Computed values

[r2SCAN+rVV10] BaO in Pm-3n: electron effective mass m* = 0.55 m₀; vs measured: BaO (phase not stated): electron mass = 0.86 m_e (500 to 700 K, polaron, Hall mobility)
[r2SCAN+U] FeAuO4 in #109: electron effective mass m* = 0.65 m₀
[r2SCAN meta-GGA] AcGa3(BO3)4 in #155: electron effective mass m* = 0.56 m₀
[r2SCAN+rVV10] C12H32Er2O22 in #2: electron effective mass m* = 5.10 m₀
[r2SCAN meta-GGA] Tl2Ti(IO3)6 in R-3: electron effective mass m* = 4.80 m₀
[r2SCAN+rVV10] NaPb2BiCl8 in #10: electron effective mass m* = 1.40 m₀
[r2SCAN meta-GGA] Cs3OsH7 in #42: electron effective mass m* = 0.60 m₀
[r2SCAN+rVV10] InAsS3 in #36: electron effective mass m* = 0.42 m₀
[r2SCAN+rVV10] C7H7NO4S in P21/c: electron effective mass m* = 6.60 m₀
[r2SCAN meta-GGA] orthorhombic AgInS2: electron effective mass m* = 0.15 m₀
[r2SCAN meta-GGA] PbMgS2 in #166: electron effective mass m* = 0.34 m₀
[r2SCAN meta-GGA] CaZrTi2O7 in #15: electron effective mass m* = 5.60 m₀
[r2SCAN meta-GGA] Na3Mg2SbS6 in C2/m: electron effective mass m* = 1.10 m₀
[r2SCAN meta-GGA] Sr3MoO6 in #148: electron effective mass m* = 2.00 m₀
[r2SCAN+rVV10] C24H28N4O4 in #2: electron effective mass m* = 19.00 m₀
[r2SCAN+rVV10] PbGa2Br8 in #12: electron effective mass m* = 0.81 m₀
[r2SCAN+U] NH4FeMo2O8 in Pnma: electron effective mass m* = 15.00 m₀
[r2SCAN+rVV10] C20H12F4N2 in P21/c: electron effective mass m* = 6.40 m₀
[r2SCAN meta-GGA] BaP10 in Cmc21: electron effective mass m* = 1.40 m₀
[r2SCAN+U+rVV10] PaTiBr6 in #12: electron effective mass m* = 4.60 m₀
[r2SCAN+U] Ac2MnInO6 in C2/m: electron effective mass m* = 1.60 m₀
[r2SCAN meta-GGA] christelite (Cu2Zn3(SO4)2(OH)6·4H2O): electron effective mass m* = 49.00 m₀
[r2SCAN+U] BaNiRuO6 in #5: electron effective mass m* = 3.80 m₀
[r2SCAN+rVV10] AsPS4 in #2: electron effective mass m* = 3.50 m₀